compound & system & method & remark & result \\
\hline
the reaction Rh(acac)3* → Rh(acac)2* + acac* on Rh(111) precovered with 23.5 B per nm² & 1.57 nm² cell, acac: acetylacetonate & harmonic transition-state theory on RPBE//rev-vdW-DF2 & the surface itself rearranges; the layer has a lower arrangement that the search missed; the search may have missed a lower arrangement of the layer; DFT didn't follow the whole path; may be too fast, as any rise to the separated fragments isn't counted; the reactant is unbound in this method, so this means little & log10 of the forward rate constant in s⁻¹ (200 °C) -3.1; log10 of the forward rate constant in s⁻¹ (300 °C) -0.3; log10 of the forward rate constant in s⁻¹ (400 °C) 1.7 \\
reaction Mo(CH2CHCH2)Cp(CO)2* → Mo(cyclo[CCHCHCHCH])(CH2CHCH2)(CO)2* + H* on Mo(110) precovered with 4.6 NH per nm² & 1.75 nm² cell & harmonic transition-state theory on rev-vdW-DF2 & this method missed its lab check on clean surfaces' barriers; the barrier may be too high, as the path starts above the reactants' lowest state; may be too fast, as any rise to the separated fragments isn't counted & log10 of the forward rate constant in s⁻¹ (200 °C) -1.7; log10 of the forward rate constant in s⁻¹ (300 °C) 0.9; log10 of the forward rate constant in s⁻¹ (400 °C) 2.7; log10 of the reaction probability per collision from the gas (300 °C, if the layer doesn't block it) 0.0 \\
reaction Ru(cymene)(chd)* + O* → Ru(chd)* + cyclo[C(CH(CH3)2)CHCHC(CH3)(O)CHCH]* on Ru(10-15) precovered with 5.9 O per nm² & 1.69 nm² cell, chd: 1,3-cyclohexadiene, cymene: p-cymene & harmonic transition-state theory on RPBE//rev-vdW-DF2 & the layer rearranges into a higher form than its reference, and a lower one may exist; an adsorbate's ring lies on the surface, and has nearly left its metal; an adsorbed state may be short-lived; it may split as it lands; the search may have missed a lower arrangement of the layer; an earlier saddle may be higher; may be too fast, as any rise to the separated fragments isn't counted & log10 of the forward rate constant in s⁻¹ (200 °C, per site at unit coverages) -7.9; log10 of the forward rate constant in s⁻¹ (300 °C, per site at unit coverages) -4.3; log10 of the forward rate constant in s⁻¹ (400 °C, per site at unit coverages) -1.7 \\
conversion of the ring species cyclo[CH(O)CHCHCHCH]* to cyclo[CCHCH(O)CHCH]* with release of H* onto Ir(100) & - & harmonic transition-state theory on rev-vdW-DF2 & this method missed its lab check on barriers & log10 of the forward rate constant in s⁻¹ (200 °C) 5.6; log10 of the forward rate constant in s⁻¹ (300 °C) 7.0; log10 of the forward rate constant in s⁻¹ (400 °C) 7.9; log10 of the backward rate constant in s⁻¹ (300 °C, per site at unit coverages) 8.0 \\